We ran B3LYP-D4/C-PCM with 12 explicit outer waters on aqueous [Cu(C4H4NO2)(H2O)4]⁺ (square pyramidal, doublet, ligand bound by 1 amide N; ligand, in any protonation state: succinimidate) and found that its mean bond length from Cu to the ligand's amide N is 2.042 Å, its mean bond length from Cu to water is 2.082 Å, its number of hydrogen bonds donated to the outer waters is 6 and its number of hydrogen bonds accepted from the outer waters is 3.